Computed values

NiSi2 in Fm-3m, As migration by the vacancy mechanism, fluorite-type, on Si's site, paired with a vacancy of Si
functional: DFT-r2SCAN
3D migration barrier: 1.46 eV
highest transition-state energy among solute hops: 1.26 eV

weberite-type La3NbO7 in Pnma, (100) slab, terminated by half a plane of O over LaNb, half a plane of O, La4O6 and 4 O
functional: DFT-r2SCAN
surface formation energy: 1.07 J m-2

SnTe3O8 in Ia-3, N on O's site, site 16c at 0.17 0.17 0.17
functional: r2SCAN with HSE06 band edges
no-phonon line energy for electron trapping by the defect in charge state 0: 3.14 eV
reorganization energy for electron capture by the q = 0 defect: 1.30 eV
mean phonon energy Eph for capture of an electron by the 0 charge state: 46 meV
Huang–Rhys factor S (lower bound, electron capture, q = 0): 28.0
classical energy barrier to non-radiative electron capture by the defect in charge state 0: 0.65 eV
PL peak position for radiative electron capture by the 0 charge state: 1.84 eV

hexagonal La2O3 in P-3m1, interstitial O
functional: DFT-HSE06
remark: shallow levels aren't counted
most negative stable charge state: -2 e